{"formula": "bare β-Si3N4(0001)", "case": "B atom (in B2H5; bonded to 3 H and B, and to N of the surface; B-B 1.85 Å, B-surface N 1.54 Å) of reacted B2H6 (split into B2H5 (on N and Si) and H (on Si)), coverage 0.67 per nm²", "xc": "r2SCAN ΔSCF on r2SCAN+rVV10 geometries", "remark": "its lab check passed, but had no case like this; the surface is metastable, as it has a lower form; other products may be lower", "BE(B 1s) relative to E_vac of the surface prior to adsorption (single-line experimental calibration) [eV]": 196.60}
{"formula": "clean (111) surface of copper", "case": "B atom (in B2H5; bonded to 4 H and B) of the adsorbed product of the step B2H6 → H* + B2H5* (B2H6 dissociates at its B-H bond), 1.14 nm⁻² coverage", "xc": "RPBE ΔSCF on r2SCAN+rVV10 geometries", "remark": "its lab check passed, but had no case like this; the product may have lower forms", "B 1s binding energy (referenced to the Fermi level, calibrated to one measured line) [eV]": 189.16}